Calculated properties

r2SCAN predicts that substitutional Mn at the Al site of the Σ5 (210)[001] symmetric tilt grain boundary in CsCl-type NiAl (Al substitutional site, 1.9 Å off the boundary plane, 1 solute/0.73 nm²) (remark: not checked against measurements) has a segregation energy E_seg (zero: solute substituting in bulk NiAl, negative: bound) of -0.16 eV.

r2SCAN gives interfacial Si replacing Al in the CSL-matched NiAl(110)/AlN(000-1) interface with N-terminated wurtzite AlN (substituting for Al 3.0 Å from the interface plane, one solute atom per 0.93 nm², matched at 8:11 surface cells, rotated by 12.4°, AlN strained by 3.7% and -2.7%) (remark: not checked against measurements; an idealized interface, with no sites tried inside the AlN) a segregation energy E_seg (zero: solute substituting in bulk NiAl, negative: bound) of -0.37 eV.

RPBE predicts that Ta substituting for Al at the coincidence interface of NiAl(110) with Ru(0001) (one solute atom per 0.93 nm², matched at 8:15 surface cells, rotated by 30°, Ru strained by -0.2% and -2.2%) (remark: not checked against measurements; an idealized interface, with no sites tried inside the Ru) has a min E_seg vs. substitutional solute in bulk NiAl (E_seg < 0: segregation favored) of -0.49 eV.